Simulation summary

Formula  System  Theory  Remark  Segregation energy from a substitutional site in bulk MoSi2 (negative if bound) (most stable site) [eV]
C11b MoSi₂ with Ni substituted on Mo sites at the (112)[11̄0] symmetric tilt grain boundary  0.82 nm² per solute atom  r2SCAN meta-GGA  not checked against measurements  -0.74